DFT results

At the rev-vdW-DF2 level, the reaction SiF3CH3* → SiF2CH3* + F* on Si-terminated hexagonal MoSi2(10-11) (remark: this method missed its lab check) shows an activation barrier from the adsorbed reactant of 1.14 eV and an energy of the transition state relative to the gas-phase reactant of 0.82 eV.